rutile SnO₂ (No. 136), tin-site niobium | HSE06 + a hydrogenic model with r2SCAN's band mass (remark: less sure for a partly filled d or f shell; the host's gap may be too narrow; this method missed its lab check) | transition level above valence band (+1/0) 2.84 eV | transition level below conduction band (+1/0) 0.03 eV